Calculated properties

| Formula | Symmetry | Case | experiment | Method | Result |
|---|---|---|---|---|---|
| CsCu4Se3 | P4/mmm | - | - | r2SCAN+rVV10 | density 6.30 g/cm³; energy above competing phases 20 meV/atom; cohesive energy 3.64 eV/atom; states at Fermi level 0.42 per eV per atom |
| Zr$_{2}$Ni$_{2}$In | P4/mbm, tetragonal | - | - | r2SCAN | density 8.04 g/cm³; energy above competing phases -65 meV/atom; cohesive energy 5.16 eV/atom; states at Fermi level 0.56 per eV per atom |
| KAgFeTe$_{2}$ | Cmme, orthorhombic | - | - | r2SCAN | density 5.25 g/cm³; energy above competing phases -5 meV/atom; cohesive energy 3.11 eV/atom |
| CsHg$_{4}$Sb$_{3}$ | P4/mmm, tetragonal | - | - | r2SCAN | density 8.66 g/cm³; energy above competing phases 60 meV/atom; cohesive energy 1.40 eV/atom; states at Fermi level 0.30 per eV per atom |
| NiSe$_{2}$I$_{2}$Br$_{4}$ | P$\bar{1}$, triclinic | - | - | r2SCAN+rVV10 | density 4.55 g/cm³; energy above competing phases 103 meV/atom; cohesive energy 2.30 eV/atom |
| TiNiBe | Pnma, orthorhombic | non-spin-polarized | - | r2SCAN | density 5.51 g/cm³; cohesive energy 4.74 eV/atom; states at Fermi level 0.637 per eV per atom |
| monoclinic KOH | P2$_{1}$, monoclinic | - | KOH (P21/m): cohesive energy = 980.82 kJ/mol (enthalpy of atomisation at 298 K); KOH (α, P21/m): density = 2.12 g/cm³ (298 K) | PBE | density 2.14 g/cm³; energy above competing phases -164 meV/atom; cohesive energy 3.41 eV/atom |
| Tl$_{3}$Ag$_{5}$Te$_{4}$ | Pm, monoclinic | - | - | PBE | density 7.76 g/cm³; energy above competing phases 26 meV/atom; cohesive energy 2.51 eV/atom |
| KNiPt4Si3 | Cmcm | - | - | r2SCAN | density 10.59 g/cm³; cohesive energy 5.35 eV/atom; states at Fermi level 0.32 per eV per atom |
| Heusler Cu$_{2}$HfAl | Fm$\bar{3}$m, cubic | - | - | r2SCAN | density 9.45 g/cm³; energy above competing phases 14 meV/atom; cohesive energy 4.79 eV/atom; states at Fermi level 0.28 per eV per atom |
| RbFeF3 | Pm-3m | - | - | r2SCAN | density 4.57 g/cm³; energy above competing phases 9 meV/atom; cohesive energy 4.28 eV/atom |
| FePS | P21/c | - | density = 4.84 g/cm³ (arsenopyrite type, 298 K, X-ray density) | r2SCAN+rVV10 | density 5.03 g/cm³; energy above competing phases -21 meV/atom; cohesive energy 4.39 eV/atom |
| SrCuPt2O6 | Cmmm | - | - | r2SCAN | density 8.77 g/cm³; cohesive energy 4.59 eV/atom |
| hexagonal Gd$_{2}$O$_{3}$ | - | - | Gd2O3 (Ia-3): density = 7.4 g/cm³ (approximate) | PBE | density 8.33 g/cm³; energy above competing phases 51 meV/atom; cohesive energy 6.76 eV/atom |
| EuRh$_{2}$Sn | Cmcm, orthorhombic | - | - | PBE | density 9.75 g/cm³; energy above competing phases 79 meV/atom; cohesive energy 4.63 eV/atom; states at Fermi level 1.31 per eV per atom |
| PmMg2Zn4 | I4/mmm | - | - | r2SCAN | density 5.80 g/cm³; energy above competing phases 39 meV/atom; states at Fermi level 0.35 per eV per atom |
| Li$_{3}$V$_{2}$O$_{5}$ | C2/m, monoclinic | - | - | r2SCAN | density 4.01 g/cm³; energy above competing phases 47 meV/atom; cohesive energy 5.35 eV/atom |
| LiCuF6 | R-3 | - | - | r2SCAN | density 3.52 g/cm³; energy above competing phases 107 meV/atom; cohesive energy 2.89 eV/atom |
| BaAg$_{2}$C$_{4}$ | P4/mmm, tetragonal | - | - | r2SCAN+rVV10 | density 3.75 g/cm³; cohesive energy 5.08 eV/atom |
| Ac$_{2}$NiCoO$_{6}$ | P$\bar{3}$m1, trigonal | - | - | r2SCAN+U | density 9.18 g/cm³; energy above competing phases 22 meV/atom |
| LiBH4 | P21 | - | LiBH4 (phase not stated): density = 0.66 g/cm³ (298 K, orthorhombic) | r2SCAN | density 0.72 g/cm³; energy above competing phases 19 meV/atom; cohesive energy 3.21 eV/atom |
| ZrFe$_{4}$P$_{2}$H | Pmn2$_{1}$, orthorhombic | - | - | r2SCAN | density 6.88 g/cm³; energy above competing phases 97 meV/atom; cohesive energy 4.65 eV/atom; states at Fermi level 0.44 per eV per atom |
| Sc5Ga3 | I4/mcm | - | - | r2SCAN | density 4.42 g/cm³; energy above competing phases 11 meV/atom; cohesive energy 4.18 eV/atom; states at Fermi level 0.54 per eV per atom |
| Pr$_{4}$MgMn$_{3}$O$_{12}$ | P$\bar{1}$, triclinic | - | - | r2SCAN | density 6.69 g/cm³; energy above competing phases 1 meV/atom; states at Fermi level 0.06 per eV per atom |
| shandite Co$_{3}$InSnS$_{2}$ | - | - | - | PBE | density 7.10 g/cm³; energy above competing phases 20 meV/atom; cohesive energy 4.15 eV/atom; states at Fermi level 0.21 per eV per atom |
| Li$_{4}$CoO$_{2}$F$_{3}$ | R$\bar{3}$m, rhombohedral | non-spin-polarized | - | r2SCAN+rVV10 | density 3.71 g/cm³; cohesive energy 4.61 eV/atom |
| Mn$_{3}$GeB | Pm$\bar{3}$m, cubic | - | - | r2SCAN | density 5.97 g/cm³; energy above competing phases 218 meV/atom; cohesive energy 4.03 eV/atom; states at Fermi level 0.47 per eV per atom |
| NaNi$_{3}$BAs | P6/mmm, hexagonal | - | - | r2SCAN | density 6.22 g/cm³; energy above competing phases 101 meV/atom; cohesive energy 4.28 eV/atom; states at Fermi level 0.13 per eV per atom |
| FeZr(BO$_{3}$)$_{2}$ | R$\bar{3}$, rhombohedral | - | - | PBE | density 4.25 g/cm³; energy above competing phases 73 meV/atom; cohesive energy 6.60 eV/atom |
| Ca$_{2}$AuSb | Cmcm, orthorhombic | - | - | r2SCAN+rVV10 | density 5.60 g/cm³; energy above competing phases 163 meV/atom; cohesive energy 3.63 eV/atom; states at Fermi level 0.31 per eV per atom |
| CrVO4 | Cc | - | - | r2SCAN+U | density 4.61 g/cm³; energy above competing phases 41 meV/atom |
| SrCu$_{3}$ | P$\bar{6}$2m, hexagonal | - | - | r2SCAN | density 5.54 g/cm³; energy above competing phases 88 meV/atom; cohesive energy 3.34 eV/atom; states at Fermi level 0.50 per eV per atom |